r2SCAN gives interstitial boron atom at a 90° Shockley partial dislocation in Si [Fd-3m] (Burgers vector 1/6⟨112⟩, line along ⟨110⟩, glide plane (111), core structure: glide set, with the double-period reconstruction, one defect per 15.4 Å of line) (remark: this method missed its lab check; the core shifts or is rebuilt, so it depends on the defects' spacing) a binding energy to the dislocation (positive if they attract, Fermi level 0.07 eV above the valence band) of 1.69 eV and a binding energy to the dislocation (positive if they attract, Fermi level 0.59 eV above the valence band) of 2.28 eV.